First-principles data

Calculations on the (100) AgLiS surface (Cmcm, No. 63) (9.0 Å film) with LDA yield a mean distance to the nearest neighbour of 2.346 Å, a distance between the film's outermost nuclei of 7.130 Å and a shortest distance between two atoms of 2.321 Å.
Calculations on the (001) orthorhombic PtSi surface (Pnma, No. 62) (9.0 Å film) with GGA-PBE yield a mean distance to the nearest neighbour of 2.422 Å, a distance between the film's outermost nuclei of 8.043 Å and a shortest distance between two atoms of 2.390 Å.
Calculations on the (001) TiGe$_2$O$_6$ surface (C2, No. 5) (5.8 Å film) with GGA-PBEsol yield a mean distance to the nearest neighbour of 1.721 Å, a distance between the film's outermost nuclei of 2.878 Å and a shortest distance between two atoms of 1.690 Å.
With GGA-PBEsol, we obtain for the (0001) surface of C40 NbSi2 (P6422) (4.4 Å film) a mean distance to the nearest neighbour of 2.564 Å, a distance between the film's outermost nuclei of 2.296 Å and a shortest distance between two atoms of 2.564 Å.
Calculations on the (001) surface of MnFe2Co2 (C2/m) (9.1 Å film) with GGA-PBE yield a mean distance to the nearest neighbour of 2.403 Å, a distance between the film's outermost nuclei of 7.884 Å and a shortest distance between two atoms of 2.351 Å.
Calculations on the (110) ordered chalcopyrite ZnSnP$_2$ surface (6.0 Å film) with GGA-PBEsol yield a mean distance to the nearest neighbour of 2.378 Å, a distance between the film's outermost nuclei of 4.419 Å and a shortest distance between two atoms of 2.319 Å.
Calculations on the (110) zinc-blende AlAs surface (12.2 Å film) with GGA-PBE yield a mean distance to the nearest neighbour of 2.464 Å, a distance between the film's outermost nuclei of 10.60 Å and a shortest distance between two atoms of 2.446 Å.
With GGA-PBEsol, we obtain for the (111) cubic SrF$_2$ surface (Fm$\bar{3}$m, No. 225) (10.0 Å film) a mean distance to the nearest neighbour of 2.482 Å, a distance between the film's outermost nuclei of 8.280 Å and a shortest distance between two atoms of 2.479 Å.
With GGA-PBEsol, we obtain for the (010) surface of GaAl (Cm) (7.4 Å film) a mean distance to the nearest neighbour of 2.785 Å, a distance between the film's outermost nuclei of 5.837 Å and a shortest distance between two atoms of 2.758 Å.
Calculations on the (001) surface of ZnBi2O6 (P42/mnm) (9.9 Å film) with GGA-PBE yield a mean distance to the nearest neighbour of 2.076 Å, a distance between the film's outermost nuclei of 8.737 Å and a shortest distance between two atoms of 2.016 Å.
With GGA-PBE, we obtain for the (11-20) surface of PtCuAl3 (P3m1) (4.2 Å film) a mean distance to the nearest neighbour of 2.522 Å, a distance between the film's outermost nuclei of 2.224 Å and a shortest distance between two atoms of 2.505 Å.
With GGA-PBE, we obtain for a (11-20) film of HfAl (about 8 Å thick, with Mg for the outermost Al) a mean distance to the nearest neighbour of 2.929 Å, a height between the outermost atoms of 6.391 Å and a distance from a replaced site to the nearest atom of the rest of the film of 3.009 Å.
With PBE+D3(BJ), we obtain for TaSnSe$_4$ (P2/m, No. 10) (remark: doubtful: the cell's symmetry or starting geometry may have kept it from a lower structure) a mean distance to the nearest neighbour of 2.620 Å.
Calculations on the (001) eta-AuSn$_4$ surface (Ccce, No. 68) (13.0 Å film) with r²SCAN yield a mean distance to the nearest neighbour of 2.785 Å, a distance between the film's outermost nuclei of 11.64 Å and a shortest distance between two atoms of 2.715 Å.
Calculations on a nanosheet of LaI$_2$ (I4/mmm, No. 139) (1 layer) with PBE+D3(BJ) yield a mean distance to the nearest neighbour of 3.352 Å, a height between the outermost atoms of 3.801 Å and a lattice constant a of 3.906 Å.
Calculations on the (001) alpha-cristobalite SiO$_2$ surface (P4$_1$2$_1$2, No. 92) (8.8 Å film) with GGA-PBEsol yield a mean distance to the nearest neighbour of 1.592 Å, a distance between the film's outermost nuclei of 7.910 Å and a shortest distance between two atoms of 1.524 Å.
Calculations on the (110) Ru$_3$Ag surface (P4/mmm, No. 123) (7.6 Å film) with GGA-PBEsol yield a mean distance to the nearest neighbour of 2.578 Å, a distance between the film's outermost nuclei of 6.021 Å and a shortest distance between two atoms of 2.494 Å.
Calculations on the (11$\bar{2}$0) CdHgBe$_2$S$_4$ surface (P3m1, No. 156) (9.3 Å film) with GGA-PBEsol yield a mean distance to the nearest neighbour of 2.214 Å, a distance between the film's outermost nuclei of 8.598 Å and a shortest distance between two atoms of 1.993 Å.
Calculations on the (100) surface of AgAl5 (C2/m) (14.1 Å film) with GGA-PBE yield a mean distance to the nearest neighbour of 2.841 Å, a distance between the film's outermost nuclei of 11.89 Å and a shortest distance between two atoms of 2.835 Å.
Calculations on the (010) Ta$_2$O$_5$ surface (Cmmm, No. 65) (6.5 Å film) with GGA-PBEsol yield a mean distance to the nearest neighbour of 1.927 Å, a distance between the film's outermost nuclei of 4.523 Å and a shortest distance between two atoms of 1.879 Å.
With PBE+D3(BJ), we obtain for a nanosheet of TaS$_2$ (R$\bar{3}$m, No. 166) (1 layer) a mean distance to the nearest neighbour of 2.471 Å, a height between the outermost atoms of 3.086 Å and a lattice constant a of 3.343 Å.
With GGA-PBE, we obtain for the (100) surface of TiWNi4 (C2/m) (11.7 Å film) a mean distance to the nearest neighbour of 2.541 Å, a distance between the film's outermost nuclei of 10.38 Å and a shortest distance between two atoms of 2.534 Å.
Calculations on the (010) ScAl$_3$N$_4$ surface (Cm, No. 8) (6.4 Å film) with GGA-PBEsol yield a mean distance to the nearest neighbour of 1.854 Å, a distance between the film's outermost nuclei of 5.202 Å and a shortest distance between two atoms of 1.799 Å.
Calculations on the (010) surface of HfTiGe2 (Amm2) (7.7 Å film) with GGA-PBE yield a mean distance to the nearest neighbour of 2.687 Å, a distance between the film's outermost nuclei of 6.077 Å and a shortest distance between two atoms of 2.635 Å.
Calculations on the (11$\bar{2}$0) ZrRuN$_2$ surface (R$\bar{3}$m, No. 166) (6.6 Å film) with GGA-PBEsol yield a mean distance to the nearest neighbour of 2.099 Å, a distance between the film's outermost nuclei of 4.902 Å and a shortest distance between two atoms of 2.073 Å.
Calculations on a (010) film of GaAl2P3 (about 12 Å thick ({110} on the underlying cubic axes), with N for the outermost P) with GGA-PBEsol yield a mean distance to the nearest neighbour of 2.164 Å, a height between the outermost atoms of 8.464 Å and a distance from a replaced site to the nearest atom of the rest of the film of 1.954 Å.
Calculations on the (11$\bar{2}$0) CdZn$_2$SSe$_2$ surface (P3m1, No. 156) (4.0 Å film) with GGA-PBEsol yield a mean distance to the nearest neighbour of 2.341 Å, a distance between the film's outermost nuclei of 2.443 Å and a shortest distance between two atoms of 2.258 Å.
Calculations on the (100) Li$_2$CaGeO$_4$ surface (I$\bar{4}$2m, No. 121) (5.1 Å film) with GGA-PBEsol yield a mean distance to the nearest neighbour of 1.859 Å, a distance between the film's outermost nuclei of 4.486 Å and a shortest distance between two atoms of 1.743 Å.
Calculations on the (11$\bar{2}$0) Al$_2$CS surface (P3m1, No. 156) (3.4 Å film) with GGA-PBEsol yield a mean distance to the nearest neighbour of 1.959 Å, a distance between the film's outermost nuclei of 1.967 Å and a shortest distance between two atoms of 1.855 Å.
With GGA-PBE, we obtain for the (101) Ta$_2$Co surface (I4/mcm, No. 140) (9.7 Å film) a mean distance to the nearest neighbour of 2.516 Å, a distance between the film's outermost nuclei of 8.071 Å and a shortest distance between two atoms of 2.412 Å.
With r²SCAN, we obtain for the (11-20) surface of HgCdSTe (R3m) (4.4 Å film) a mean distance to the nearest neighbour of 2.557 Å, a distance between the film's outermost nuclei of 3.100 Å and a shortest distance between two atoms of 2.471 Å.
With GGA-PBEsol, we obtain for the (100) surface of Cu2Sb-type MnAlGe (P4/nmm) (9.6 Å film) a mean distance to the nearest neighbour of 2.477 Å, a distance between the film's outermost nuclei of 8.021 Å and a shortest distance between two atoms of 2.435 Å.